Computed values

Hf1 N2 W1 [P-6] by GGA-PBEsol → ΔHf -1.20 eV/atom
Al1 Ca1 Pt2 Si1 [P4/nmm] by GGA-PBEsol → ΔHf -1.02 eV/atom
V2GaC [P63/mmc] by GAM (remark: doubtful: it includes the strain energy of another functional's geometry) → ΔHf -0.35 eV/atom
Se3 Sn2 Te3 Ti1 [P1] by rev-vdW-DF2 → ΔHf -0.41 eV/atom
Ga2 In1 Se1 Te2 [Cm] by optB88-vdW (remark: doubtful: it includes the strain energy of another functional's geometry) → ΔHf -0.39 eV/atom
TiTaMoIr [F-43m] by r2SCAN+SOC → ΔHf -0.66 eV/atom
Cd4 Hg1 Se5 [I-4m2] by r2SCAN+D3(BJ) (remark: doubtful: it includes the strain energy of another functional's geometry) → ΔHf -0.63 eV/atom
Cs1 O4 Rb2 Tc1 [I-42m] by HSE06 hybrid DFT → ΔHf -1.58 eV/atom
Cd2 O1 Rb2 Se2 [C2/m] by MS0 (remark: doubtful: it includes the strain energy of another functional's geometry) → ΔHf -1.07 eV/atom
Ag3 Li1 Lu4 Te8 [P-3m1] by GGA-PBEsol → ΔHf -0.92 eV/atom
C8 Hf2 Nb1 Ta5 [R3m] by MS-B86bl (remark: doubtful: it includes the strain energy of another functional's geometry) → ΔHf -0.71 eV/atom
Ni1 Se1 [P6_3/m] by GGA-PBEsol → ΔHf -0.25 eV/atom; vs experiment: Ni1 Se1 (phase not stated): formation enthalpy -14.1 kcal/mol (298 K)
Ag1 In1 Ir1 Mg1 [F-43m] by OFR2 (remark: doubtful: it includes the strain energy of another functional's geometry) → ΔHf -0.22 eV/atom
Co4 Ni1 Ru5 [P4/m] by GGA-PBEsol → ΔHf 0.16 eV/atom
As1 La2 Pt1 [Cmcm] by GGA-PBEsol → ΔHf -1.24 eV/atom
Cu2SiSSe2 [Cmc21] by HSE06 hybrid DFT → ΔHf -0.47 eV/atom
MgHf2C [R3m] by r2SCAN meta-GGA → ΔHf -0.55 eV/atom
S4 Sn1 Zr1 [Imma] by rSCAN (remark: doubtful: it includes the strain energy of another functional's geometry) → ΔHf -1.09 eV/atom
As1 Cd1 I1 Sr1 [R-3m], nanosheet, 1 layer by GGA-PBEsol (remark: doubtful: it includes the strain energy of another functional's geometry) → ΔHf -1.08 eV/atom
Mn4Ni5PdCu2 [I4mm] by N12 (remark: doubtful: it includes the strain energy of another functional's geometry) → ΔHf 0.03 eV/atom
Ba1 Ca1 O4 Sr2 [P4/mmm] by GGA-PBEsol → ΔHf -2.75 eV/atom
Ge3 Pb1 Si2 [C222_1] by PET-OMat-S (machine-learned potential) → ΔHf 0.15 eV/atom
Ag2PdO2 [Immm] by SevenNet-0 (machine-learned potential) → ΔHf -0.22 eV/atom
Ga10 La2 Pd1 [I4/mmm] by PET-OMat-S (machine-learned potential) → ΔHf -0.52 eV/atom
Mo1 Pd1 Se4 [P2_1/c] by SG4 → ΔHf -0.32 eV/atom
Mg4 Pd7 Pt1 Zr4 [Cm] by r2SCAN meta-GGA → ΔHf -0.72 eV/atom
N1 Sc2 Zn1 [Cmcm] by GGA-PBEsol → ΔHf -1.22 eV/atom
Pd3 Sc2 Y1 [P4/mmm] by OFR2 (remark: doubtful: it includes the strain energy of another functional's geometry) → ΔHf -0.86 eV/atom
Sr2Cu3Ga4Ge [P-4m2] by SevenNet-0 (machine-learned potential) → ΔHf -0.35 eV/atom
Hf1 Te1 [P-6m2] by HSE06 hybrid DFT (remark: doubtful: it includes the strain energy of another functional's geometry) → ΔHf -0.83 eV/atom
Hf2 Se10 Sn2 Ta1 [C2/m] by rVV10 → ΔHf -0.76 eV/atom
Mo3 Nb1 S8 [Cm], nanosheet, 1 layer by rev-vdW-DF2 (remark: doubtful: it includes the strain energy of another functional's geometry) → ΔHf -1.04 eV/atom